Computed values

hexagonal HfB2(0001) contact on trigonal SrMg2Bi2(0001) | r2SCAN+rVV10 with HSE06 band edges (remark: this method failed a lab check: a barrier's change between two metals on one substrate) | hole barrier: 0.68 eV